At the r²SCAN+rVV10 level, Sr2ScBi2 [Ibam, no. 72] shows a quadrupole coupling size (Sc) of 16.8 MHz, a highest NQR line (Sc) of 3.45 MHz, a field gradient Vzz (Bi) of 19.7 ×10²¹ V/m², a field gradient's asymmetry (Bi) of 0.17, a quadrupole coupling size (Bi) of 201 MHz and a highest NQR line (Bi) of 33.4 MHz.
According to r²SCAN+U, cesium hexachlorouranate(IV) [P-3m1, no. 164] has a band centre from the valence band top (filled shells, Cl 3p) of -2.48 eV.
At the r2SCAN meta-GGA level, Hf2Pd3Pt [P4mm, no. 99] shows a states at the Fermi level of 0.57 per eV per atom.
According to r²SCAN+rVV10 shifted to the HSE06 gap, C16H18OS [P-1, no. 2] has a refractive index at 589 nm (at 27° from b) of 1.68, a refractive index at 589 nm (at 6° from a) of 1.81 and a refractive index at 589 nm (at 19° from c) of 1.86.
According to r2SCAN meta-GGA, FeZn4 [I4/m, no. 87] has a net moment of 0.00 μB per atom.
According to HSE06 hybrid DFT, Cu2Cd3Br8 [C2/m, no. 12] has a calculated least direct gap of 2.95 eV and a calculated band gap with spin-orbit coupling of 2.89 eV.
According to r²SCAN+rVV10, C2H5CuO4P [P21/c, no. 14] has a bulk over shear modulus of 2.04, a longitudinal sound speed of 4.02 km/s, a transverse sound speed of 2.19 km/s, a mean sound speed of 2.44 km/s, a Debye temperature of 337 K and a minimum lattice thermal conductivity of 1.0 W/(m K).
According to r2SCAN meta-GGA, Ge7Si25 [P1] has a r2SCAN gap without the coupling of 0.71 eV.
At the r²SCAN+rVV10 level, Rb3Ac3PuS8 [R-3m, no. 166] shows an electron mass (in the ab plane) of 13 m_e.
At the r²SCAN+U+rVV10 level, VI2Br [Amm2] shows a distance to the next valence band of its spin of 0.00 eV.
At the r2SCAN meta-GGA level, CsTl2NbF8 [P2/m] shows an energy of formation of -2.85 eV per atom.
At the r2SCAN meta-GGA level, Zr2V3Rh [R-3m, no. 166] shows a mean Bader charge (Zr) of 1.25 e, a mean Bader charge (V) of -0.07 e and a mean Bader charge (Rh) of -2.29 e.
According to r2SCAN meta-GGA, Sc2IrPd3Ge4 [P-4m2, no. 115] has a reflectance (450 nm) of 50 %, a reflectance (550 nm) of 56 %, a reflectance (633 nm) of 57 % and a reflectance (650 nm) of 57 %.
According to r²SCAN+rVV10, Nb2MoTe4Se2 [R3m, no. 160] has a sizes of spin moments (with spin-orbit coupling, Nb) of 0.43 μB.
At the r2SCAN meta-GGA level, CaVNiP2 [I-4m2, no. 119] shows a nearest neighbours (Ni–P) of 2.30 Å, a nearest neighbours (V–P) of 2.30 Å and a nearest neighbours (Ca–P) of 3.13 Å.
At the r2SCAN meta-GGA level, Sc2Fe5CoB2 [P4/mbm] shows an energy of formation of -0.20 eV per atom.